DFT results

Calculations on NbPd3Te3 (P21/m) with r2SCAN+rVV10 yield an enthalpy of formation of -0.42 eV atom⁻¹.